First-principles data

(100)-oriented Si slab with a 2×1 reconstruction and every dimer atom singly terminated by F, one impact of a neutral 5 eV H atom, incident along the normal, on a line that passes 1.31 Å from Si 2.5 Å below the top and 0.63 Å from Si 3.9 Å below the top, slab at 0 K, depths below the host's highest atom, negative above it | r2SCAN molecular dynamics (remark: one trajectory, not a mean) | projectile kinetic energy at 0.3 fs: 5.01 eV | projectile kinetic energy at 2.3 fs: 5.00 eV | projectile kinetic energy at 4.4 fs: 4.96 eV | projectile kinetic energy at 6.4 fs: 4.95 eV | projectile kinetic energy at 8.5 fs: 5.04 eV | projectile kinetic energy at 10.5 fs: 5.16 eV
adsorbate-free Pt(111), one impact of a neutral 4 eV Xe atom, θi = 45° from the normal, impact parameters b1 = 1.40 Å and b2 = 1.12 Å (both top-layer Pt), Ts = 0 K, depth = 0 at the topmost host atom, negative above | r2SCAN molecular dynamics (remark: one trajectory, not a mean) | projectile kinetic energy at 1.3 fs: 4.06 eV | projectile kinetic energy at 27.2 fs: 4.09 eV | projectile kinetic energy at 53.7 fs: 4.11 eV | projectile kinetic energy at 80.2 fs: 4.01 eV | projectile kinetic energy at 107.4 fs: 3.59 eV | projectile kinetic energy at 136.8 fs: 2.65 eV